Simulation summary

With LAK + Landauer transport, we obtain for Cu at the Σ3 (110) twist grain boundary in bcc Mo (substituting for Mo, 1.19 solute atoms per nm²) (remark: the same calculation in r2SCAN missed its lab check on pure metals' clean boundaries; may not be converged) a solute-induced increase in specific grain boundary resistance of 0.064 fΩ m², an areal resistance of 0.855 fΩ m², an average electron reflection coefficient of 48.7 % and a ballistic Landauer conductance per unit area of 0.5700 ×10¹⁵ S/m². With PBEsol + Landauer transport, we obtain for P solute at the Σ9 (221)[1-10] STGB in fcc Ir (interstitial solute, N/A = 1.13 nm⁻²) (remark: the same calculation in r2SCAN missed its lab check on pure metals' clean boundaries; may not be converged) a solute-induced increase in specific grain boundary resistance of 0.031 fΩ m², an areal resistance of 0.641 fΩ m², an average electron reflection coefficient of 55.9 % and a ballistic Landauer conductance per unit area of 0.8715 ×10¹⁵ S/m². Calculations on interstitial F at the Σ3 (111)[1-10] STGB in CsCl-structured NiAl (areal solute density 1.76 atoms/nm²) with LAK + Landauer transport (remark: the same calculation in r2SCAN missed its lab check on pure metals' clean boundaries; may not be converged) yield a solute-induced increase in specific grain boundary resistance of 0.195 fΩ m², an areal resistance of 0.912 fΩ m², an average electron reflection coefficient of 49.6 % and a ballistic Landauer conductance per unit area of 0.5433 ×10¹⁵ S/m². Calculations on Mo at the (11-22)[1-100] symmetric tilt grain boundary in hcp Ru (substituting for Ru, 4.23 solute atoms per nm²) with r2SCAN + Landauer transport (remark: this method missed its lab check on pure metals' clean boundaries; may not be converged) yield a solute-induced increase in specific grain boundary resistance of 0.116 fΩ m², an areal resistance of 0.508 fΩ m², an average electron reflection coefficient of 46.1 % and a ballistic Landauer conductance per unit area of 0.9064 ×10¹⁵ S/m². Calculations on the bcc W Σ5 (310)[001] symmetrical tilt grain boundary containing F (interstitial solute, N/A = 3.15 nm⁻²) with r2SCAN + Landauer transport (remark: this method missed its lab check on pure metals' clean boundaries; may not be converged) yield a solute-induced increase in specific grain boundary resistance of 0.31 fΩ m², an areal resistance of 1.44 fΩ m², an average electron reflection coefficient of 55.6 % and a ballistic Landauer conductance per unit area of 0.3864 ×10¹⁵ S/m². Calculations on Co at the Σ9 (111)/(-1-15)[1-10] asymmetric tilt grain boundary in fcc Cu (taking the place of copper atoms, 1.0 solute atoms per square nanometre) with PBEsol + Landauer transport (remark: the same calculation in r2SCAN missed its lab check on pure metals' clean boundaries; a lower structure may exist; the solute hardly binds there; the solute's site lies off the boundary plane; what a magnetic solute adds depends strongly on the functional; may not be converged) yield a solute-induced increase in specific grain boundary resistance of 0.097 fΩ m², an areal resistance of 0.241 fΩ m², a R̄ (incident from (111) grain) of 20.7 %, a R̄ (incident from (-1-15) grain) of 21.9 % and a ballistic Landauer conductance per unit area of 0.8841 ×10¹⁵ S/m². With PBEsol + Landauer transport, we obtain for H (interstitial) at a grain boundary in RuAl (CsCl prototype, symmetric tilt, Σ5 (310)[001]) (areal solute density 3.55 atoms/nm²) (remark: the same calculation in r2SCAN missed its lab check on pure metals' clean boundaries) a solute-induced increase in specific grain boundary resistance of -0.28 fΩ m², an areal resistance of 1.95 fΩ m², an average electron reflection coefficient of 71.8 % and a ballistic Landauer conductance per unit area of 0.3692 ×10¹⁵ S/m². With PBEsol + Landauer transport, we obtain for O at the asymmetric 82° grain boundary (-1 3 -2)/(-1 0 1) in C54 TiSi2 (lowest arrangement found, 4.97 solute atoms per nm², with a the shortest axis and c the longest) (remark: the same calculation in r2SCAN missed its lab check on pure metals' clean boundaries; the solute changed the boundary's structure; a lower structure may exist) a solute-induced increase in specific grain boundary resistance of 0.4 fΩ m², an areal resistance of 2.41 fΩ m², a R̄ (incident from (-1 3 -2) grain) of 60.0 %, a R̄ (incident from (-1 0 1) grain) of 61.0 % and a ballistic Landauer conductance per unit area of 0.2515 ×10¹⁵ S/m². Calculations on Si substituting for Sc at the Σ3 (112)[1-10] symmetric tilt grain boundary in L12 Al3Sc (areal solute density 1.22 atoms/nm²) with r2SCAN + Landauer transport (remark: this method missed its lab check on pure metals' clean boundaries; may not be converged) yield a solute-induced increase in specific grain boundary resistance of -0.020 fΩ m², an areal resistance of 1.76 fΩ m², an average electron reflection coefficient of 49.7 % and a ballistic Landauer conductance per unit area of 0.2825 ×10¹⁵ S/m². Calculations on sulfur replacing molybdenum at a (112)[1-10] symmetrical tilt boundary in C11b MoSi<sub>2</sub> (areal solute density 2.44 atoms/nm²) with PBEsol + Landauer transport (remark: the same calculation in r2SCAN missed its lab check on pure metals' clean boundaries; the functionals differ widely on the added resistance; may not be converged; sensitive to the cell, as the crystal has few channels) yield a solute-induced increase in specific grain boundary resistance of -1.6 fΩ m², an areal resistance of 12.1 fΩ m², an average electron reflection coefficient of 63.6 % and a ballistic Landauer conductance per unit area of 0.05252 ×10¹⁵ S/m². Calculations on N at the asymmetric 104° grain boundary (2 -3 5)/(-1 0 -1) in MnP-type NiSi (lowest-energy decoration found, 3.16 solute atoms per nm²) with PBEsol + Landauer transport (remark: the same calculation in r2SCAN missed its lab check on pure metals' clean boundaries; the solute changed the boundary's structure; a lower structure may exist; may depend on the cell's size; may not be converged) yield a solute-induced increase in specific grain boundary resistance of 0.51 fΩ m², an areal resistance of 2.36 fΩ m², a R̄ (incident from (2 -3 5) grain) of 57.3 %, a R̄ (incident from (-1 0 -1) grain) of 60.5 % and a ballistic Landauer conductance per unit area of 0.2495 ×10¹⁵ S/m². With r2SCAN + Landauer transport, we obtain for hydrogen at a Σ5 coincidence-site-lattice symmetric tilt boundary in fcc Rh, (210) plane and [001] tilt axis (interstitial solute, N/A = 3.1 nm⁻²) (remark: this method missed its lab check on pure metals' clean boundaries; may not be converged) a solute-induced increase in specific grain boundary resistance of 0.002 fΩ m², an areal resistance of 0.311 fΩ m², an average electron reflection coefficient of 42.3 % and a ballistic Landauer conductance per unit area of 1.360 ×10¹⁵ S/m². Calculations on the symmetric (101)[010] tilt GB in CuAl<sub>2</sub> (θ phase) decorated with H interstitials (areal solute density 1.08 atoms/nm²) with PBEsol + Landauer transport (remark: the same calculation in r2SCAN missed its lab check on pure metals' clean boundaries; a lower structure of the clean boundary exists) yield a solute-induced increase in specific grain boundary resistance of 0.048 fΩ m², an areal resistance of 0.686 fΩ m², an average electron reflection coefficient of 41.0 % and a ballistic Landauer conductance per unit area of 0.5968 ×10¹⁵ S/m².